DFT results

Fr2KAgF6 [Fm-3m, cubic] by DFT (r2SCAN) => largest spin moment within a sphere 0.96 μB